Calculated properties

MACE-MPA-0 (machine-learned potential) predicts that S substituting for O in IrO2 (space group P42/mnm) (1 in 16) has a substitution energy of 2.06 eV.
r2SCAN+rVV10 gives the (11-20) surface of rhombohedral GaAlP2 (space group R-3m) (slab thickness = 9.6 Å) an ionization energy of 5.36 eV.
r2SCAN+D3(BJ) predicts that monoclinic HfZrTi2S8 (space group P2/m) has a hole mass (harmonic mean over directions) of 0.645 m_e and a median energy of the optical transitions of 3.020 eV.
GGA-PBEsol gives cubic HfIrSn (space group F-43m) a bulk modulus of 159 GPa.
HSE predicts that the (11-20) surface of rhombohedral B2PSb (space group R3m) (slab thickness = 10.4 Å) has a calculated band gap of 0.66 eV.
PBEsol+DMFT predicts that the (10-10) surface of hexagonal Mg2MnNi3 (space group P6_3/mmc) (slab thickness = 8.4 Å) has a largest lasting moment of a d shell in the paramagnet of 3.251 μB and a largest instantaneous moment of a d shell of 3.436 μB.
DFT-LDA predicts that monoclinic TaMoReS6 (space group Cm) (remark: doubtful: it includes the strain energy of another functional's geometry) has a formation energy of -1.15 eV per atom.
HSE predicts that the (010) surface of monoclinic CaHOAt (space group C2/m) (slab thickness = 6.2 Å) has an electron affinity of 1.96 eV.
DFT-LDA gives InGaSe3 (space group Cc) a hole mass (harmonic mean over directions) of 0.263 m_e.
GGA-PBEsol predicts that neutral O at an interstitial site (O_i) in trigonal Mo2STe3 (space group P3m1) (cell size N_atoms = 24) has a calculated gap between filled and empty levels of 0.000 eV.
HSE gives a substitutional S impurity at the N site (SN) in orthorhombic KCN (potassium cyanide) (space group Pmmn) (substitution level 1/8) a calculated widest gap near the Fermi level of 3.133 eV, a calculated gap between filled and empty levels of 1.650 eV, a net spin moment of the cell of 1 μB and a largest spin moment on one atom of 0.358 μB.
B1WC gives trigonal PbCo2F6 (space group P-31m) (remark: doubtful) a calculated widest gap near the Fermi level of 3.672 eV and a calculated gap between filled and empty levels of 3.672 eV.
GGA-PBEsol gives Li substituting for Al (site 4 of 4) in Mo3Al8 (space group C2/m) (1 in 24) a substitution energy of 1.11 eV.
rev-vdW-DF2 predicts that the (001) surface of Pb2O3 (space group Pnma) (11.7 Å film) (remark: doubtful: it includes the strain energy of another functional's geometry) has a surface energy of 0.93 J/m².
PBEsol+D3(BJ) gives the (11-20) surface of trigonal LaAuAsH (space group P3m1) (slab thickness = 13.0 Å) an ionization energy of 3.93 eV.
rVV10 gives a substitutional Mg impurity at the Mo site (MgMo) in β-zinc molybdenum oxide (substitution level 1/4) (remark: doubtful: it includes the strain energy of another functional's geometry) a substitution energy of 6.73 eV.